{"compound": "decomposition of surface-bound OCFO to surface-bound CO₂ and fluorine adatom on Cu(111)", "method": "rev-vdW-DF2", "carbon-fluorine distance in the activated complex (bond being broken) [Å]": 1.62, "TS imaginary mode frequency with a frozen slab (absolute value) [cm-1]": 70, "net Bader charge on the adsorbate in the activated complex [e]": -0.76, "ΔE_ZPE‡ for the forward reaction [eV]": -0.06}